compound  symmetry  system  theory  remark  result
CdTeMoO6  -  free-standing 2D crystal, εyy = +3%, other strain components zero, y in-plane and ⊥ shortest lattice vector  PBEsol  -  strain energy per atom 3.104 meV atom⁻¹; uniaxial membrane stress (negative in compression) 2.560 N/m
ordered Si0.0625Ge0.9375  No. 156  -1% equibiaxial strain in (0001)  PBEsol  doubtful  strain energy per atom 2.327 meV atom⁻¹
10H-silicon carbide  No. 156  uniaxial strain ∥ [1-100]: -1%  PET-OMAD-S (machine-learned potential)  -  strain energy per atom 1.428 meV atom⁻¹; uniaxial normal stress (compression negative) -4.431 GPa
rock-salt ZnO  Fm-3m  +1% biaxial strain in the (001) plane  PBEsol  -  strain energy per atom 1.217 meV atom⁻¹; mean in-plane stress (negative in compression) 2.106 GPa
In2Ga2PAs2Sb  Pmm2  +1.6% uniaxial strain along [001], other dimensions held  PET-OMat-S (machine-learned potential)  -  strain energy per atom 1.672 meV atom⁻¹; uniaxial normal stress (compression negative) 1.222 GPa
Ga2Zn2Au  No. 37  -1.5% equibiaxial strain in (010)  PBE  -  strain energy per atom 2.300 meV atom⁻¹
W2ZnCdO8  No. 3  sheared by +3% between the [001] and [010] axes  PBE  -  strain energy per atom 1.701 meV atom⁻¹; τ_shear 1.484 GPa
Zn2PCl  No. 156  -2.4% equibiaxial strain in (0001)  MACE-MPA-0+D3(BJ) (machine-learned potential)  -  strain energy per atom 12.15 meV atom⁻¹; mean in-plane stress (negative in compression) -3.766 GPa
ordered Ge0.75Si0.25  No. 12  +1.6% (100) biaxial strain, out-of-plane dimension fixed  PBEsol  -  strain energy per atom 6.481 meV atom⁻¹; mean in-plane stress (negative in compression) 2.856 GPa
MnNaH3  No. 221  -0.75% equibiaxial strain in (111)  MS2  not the ground state; doubtful: it includes the strain energy of another functional's geometry  strain energy per atom 1.459 meV atom⁻¹
Pb4Hg3InNa8  No. 187  +1.5% equibiaxial strain in (0001)  r²SCAN  doubtful: it includes the strain energy of another functional's geometry  strain energy per atom 9.210 meV atom⁻¹
tellurium-I  -  -2% equibiaxial strain in (0001)  PBEsol+D3(BJ)  -  strain energy per atom 4.489 meV atom⁻¹; mean in-plane stress (negative in compression) -1.206 GPa
InAlPSb  R3m  +1% uniaxial strain along [11-20]  PBE  -  strain energy per atom 0.653 meV atom⁻¹; uniaxial normal stress (compression negative) 0.735 GPa
Zr2GeSiO8  I-4  +2.4% uniaxial strain along [110]  MACE-MPA-0+D3(BJ) (machine-learned potential)  -  strain energy per atom 4.947 meV atom⁻¹; uniaxial normal stress (compression negative) 6.327 GPa
Mg2AsI  No. 160  +3% [11-20] uniaxial strain, lateral dimensions fixed  PBEsol  -  strain energy per atom 4.697 meV atom⁻¹; uniaxial normal stress (compression negative) 1.595 GPa
AlGa2As3  No. 156  -0.8% equibiaxial strain in (10-10)  PET-OMAD-S (machine-learned potential)  -  strain energy per atom 1.218 meV atom⁻¹; mean in-plane stress (negative in compression) -1.074 GPa
InAgRb2Cl6 double perovskite  -  -1% equibiaxial strain in (001)  PBEsol  -  strain energy per atom 1.189 meV atom⁻¹; mean in-plane stress (negative in compression) -0.637 GPa
AlN  F-43m  +2% biaxial strain in the (111) plane, other dimensions held  PBE+D3(BJ)-ATM  -  strain energy per atom 13.04 meV atom⁻¹; mean in-plane stress (negative in compression) 9.559 GPa
AlTi4N3  No. 194  -1% equibiaxial strain in (0001)  PBEsol  -  strain energy per atom 3.110 meV atom⁻¹; mean in-plane stress (negative in compression) -4.727 GPa
Cd3Zn3Se2Te4  P3m1  +2% uniaxial strain along [1-100]  PBE  -  strain energy per atom 1.698 meV atom⁻¹; uniaxial normal stress (compression negative) 0.938 GPa
NbTa5N6  No. 174  uniaxial strain ∥ [11-20]: +1.2%  PET-OMAD-S (machine-learned potential)  -  strain energy per atom 1.825 meV atom⁻¹; uniaxial normal stress (compression negative) 4.519 GPa
TiSiC2  P3m1  +2% biaxial strain in the (0001) plane, other dimensions held  PBEsol  -  strain energy per atom 12.47 meV atom⁻¹; mean in-plane stress (negative in compression) 8.378 GPa
Ga2BaH2  No. 164  +3% [0001] uniaxial strain, lateral dimensions fixed  PET-MAD-S 1.6 (machine-learned potential)  -  strain energy per atom 3.316 meV atom⁻¹; uniaxial normal stress (compression negative) 1.999 GPa
ordered Sn0.25Si0.75C  No. 156  +1% equibiaxial strain in (0001)  PBE  -  strain energy per atom 3.373 meV atom⁻¹; mean in-plane stress (negative in compression) 4.459 GPa